{"formula": "interstitial Si atom beneath the Ru(10-11) surface", "case": "1.5 Si atoms/nm², most stable site 2.15 to 4.3 Å deep", "xc": "r²SCAN+rVV10 on rescaled rev-vdW-DF2 geometries", "remark": "the same calculation in rev-vdW-DF2 missed its lab check on pure metals; metastable, as a structure with a displaced host atom lies over 1 eV lower", "absorption energy (Si taken from solid Si, negative if exothermic) [eV]": 4.28, "energy relative to Si on the surface [eV]": 6.23}